Calculated properties

At the MACE-MPA-0 (machine-learned potential) level, GeO6Sn5 [No. 8] shows a V/N of 18.7 A^3/atom.
At the revPBE level, Ni2PdSi4Ti [No. 6] (under biaxial strain of -3% in the (001) plane) shows a density of states N(E) averaged over approximately EF ± 0.2 eV of 0.527 states/eV per atom, a strain energy of 11.97 meV/atom and a mean in-plane stress σ∥ (positive = tensile) of -4.544 GPa.
At the LDA level, PbCdTe2 [R3m] shows a V/N of 38.3 A^3/atom.
At the PET-OMat-S (machine-learned potential) level, YBiSbO4Br [I4/mmm] (+1.5% biaxial strain in the (001) plane, other dimensions held) shows a strain energy of 5.805 meV/atom and a mean in-plane stress σ∥ (positive = tensile) of 3.473 GPa.